DFT results

Crystal; Space group; Case; Method; Result
ordered Hf1.75Ti1.25N4; No. 6; -; evGW@r²SCAN; computed band gap 1.7 eV
Hf3Nb2C3N2; I4/mmm; (001) surface, 11.3 Å film; r2SCAN meta-GGA; "nearest-neighbor distance averaged over all atoms 2.221 angstrom; slab thickness d between the centres of the outermost atoms 9.262 angstrom; minimum atomic pair distance r_min 2.154 angstrom"
ordered Sn0.2Ge0.8; No. 88; -; r2SCAN meta-GGA; density of electronic states g(E) within roughly 0.2 eV on either side of the Fermi level 0.007 states/eV per atom
MnNi2S6; C2/m; sheet, 1 layer; DFT-LDA; highest spin moment of any atom 2.655 μB
S3Ti2; No. 163; neutral sulfur self-interstitial (S_i), 40-atom cell; DFT (PBEsol); density of electronic states g(E) within roughly 0.4 eV on either side of the Fermi level 0.541 states/eV per atom
ordered SnS0.5Se1.5; No. 8; 2D slab, 1 layer; HSE06+D3; computed band gap 1.6 eV
Al2CuPtTi2; No. 187; (11-20) surface plane, 8.7 Å film; r2SCAN meta-GGA; surface energy per unit area 1.9 J/m2
NbSSe7W3; No. 6; neutral selenium on the tungsten site (SeW) (site 2 of 3), 24-atom cell; rev-vdW-DF2; density of electronic states g(E) within roughly 0.4 eV on either side of the Fermi level 0.469 states/eV per atom
LuO8Sb2Y; No. 5; -; HSE06 hybrid DFT; mean Sb–neighbor distance (6 nearest neighbors) 2.013 angstrom
Nb3PdS6; No. 148; (11-20) surface plane, 5.8 Å film; PET-OMAD-S (machine-learned potential); surface energy per unit area 0.6 J/m2
La5Sn6Zn6Zr; No. 157; close pair; r2SCAN meta-GGA; shortest Zr···Zr pair distance d_min 3.982 angstrom
Fe3Pt2Si2; No. 12; -; SevenNet-0 (machine-learned potential); volume 13 Å³ per atom
Mg6ZnGa; I4/mmm; Tl substituting for Ga, 1 in 5; HSE06 hybrid DFT; substitution energy E_sub 0.3 eV
L12 Ir3Nb; -; -; BLYP; density of electronic states g(E) within roughly 0.4 eV on either side of the Fermi level 0.466 states/eV per atom
SiTi2; No. 189; (10-10) surface plane, 17.7 Å film; GAM; density of electronic states g(E) within roughly 0.2 eV on either side of the Fermi level 0.853 states/eV per atom
FeNb4Ta3; No. 123; neutral niobium monovacancy (VNb) (8-fold site), 32-atom cell, from the pure elements; PET-OMat-S (machine-learned potential); ΔE_f 2.9 eV